PBEsol ΔSCF on r2SCAN+rVV10 geometries run on ZrO2(-111) (monoclinic, clean surface), Br atom (bonded to 2 Zr of the surface) of reacted SiBr4 (split into Br3Si (on O and Zr) and Br (on Zr)), coverage = 0.75/nm2 (remark: its lab check passed, but had no case like this; other products may be lower) finished: core-level Br 3d5/2 binding energy (from the vacuum level of the adsorbate-free surface, calibrated to one measured line) = 73.48 eV
RPBE ΔSCF on r2SCAN+rVV10 geometries run on bare TiN (100) substrate, Br atom (in Br3Si; bonded to Si, and to Ti of the surface; one of 2 alike) of reacted SiBr4 (split into Br3Si (on Ti) and Br (on Ti)), coverage = 0.86/nm2 (remark: its lab check passed, but had no case like this; other products may be lower) finished: core-level Br 3d5/2 binding energy (from the Fermi level, calibrated to one measured line) = 69.86 eV